Simulation summary

| crystal | functional | remark | longitudinal wave velocity [km s⁻¹] | transverse elastic wave velocity [km s⁻¹] |
|---|---|---|---|---|
| glassy Si–Al–B–O (18.8 at.% Si, 13 at.% Al, 4.3 at.% B and 63.8 at.% O) | r2SCAN+rVV10 | a learned potential made the glass | 6.17 | 3.58 |
| amorphous B53Si47 oxide | r2SCAN+rVV10 | a learned potential made the glass | 4.63 | 2.72 |
| amorphous B68Ge16Si16 oxide | r2SCAN+rVV10 | a learned potential made the glass | 4.28 | 2.45 |
| glassy Si–B–O–N (30.2 at.% Si, 7.5 at.% B, 43.6 at.% O and 18.7 at.% N) | r2SCAN+rVV10 | a learned potential made the glass | 7.17 | 4.14 |
| glassy Si–B–Ba–O–N (34.8 at.% Si, 4.1 at.% B, 2.5 at.% Ba, 18.7 at.% O and 39.8 at.% N) | r2SCAN+rVV10 | a learned potential made the glass | 7.85 | 4.52 |
| glassy Si–Al–Zr–B–O–N (22.8 at.% Si, 10.4 at.% Al, 4.4 at.% Zr, 2.4 at.% B, 33 at.% O and 27 at.% N) | r2SCAN+rVV10 | a learned potential made the glass | 7.78 | 4.38 |
| glassy B–Si–Ba–O (25 at.% B, 8 at.% Si, 6.8 at.% Ba and 60.2 at.% O) | r2SCAN+rVV10 | a learned potential made the glass | 4.15 | 2.21 |
| glassy B–Si–Y–O–N (15.9 at.% B, 13.7 at.% Si, 13.3 at.% Y, 28.5 at.% O and 28.5 at.% N) | r2SCAN+rVV10 | a learned potential made the glass | 6.49 | 3.47 |
| glassy Nb–Si–O (26.8 at.% Nb, 2 at.% Si and 71.1 at.% O) | r2SCAN+rVV10 | a learned potential made the glass | 4.28 | 2.46 |
| glassy Si–B–O–N (35.6 at.% Si, 6.8 at.% B, 9.8 at.% O and 47.8 at.% N) | r2SCAN+rVV10 | a learned potential made the glass | 9.52 | 5.52 |
| glassy B–Si–Al–Ca–O (18.9 at.% B, 13.6 at.% Si, 3 at.% Al, 2.3 at.% Ca and 62.3 at.% O) | r2SCAN+rVV10 | a learned potential made the glass | 4.95 | 2.93 |
| glassy B–Ca–Si–Al–O (21.3 at.% B, 8 at.% Ca, 7.2 at.% Si, 3.6 at.% Al and 59.8 at.% O) | r2SCAN+rVV10 | a learned potential made the glass | 5.59 | 3.03 |
| amorphous Si41B34Na25 oxide | r2SCAN+rVV10 | a learned potential made the glass | 4.89 | 2.88 |
| glassy B–Y–P–O (25.7 at.% B, 6.4 at.% Y, 5.7 at.% P and 62.3 at.% O) | r2SCAN+rVV10 | a learned potential made the glass | 4.93 | 2.77 |
| glassy Si–B–O (22.7 at.% Si, 12.8 at.% B and 64.5 at.% O) | r2SCAN+rVV10 | a learned potential made the glass | 5.01 | 2.92 |
| glassy Si–B–K–O (20 at.% Si, 10 at.% B, 10 at.% K and 60 at.% O) | r2SCAN+rVV10 | a learned potential made the glass | 4.22 | 2.45 |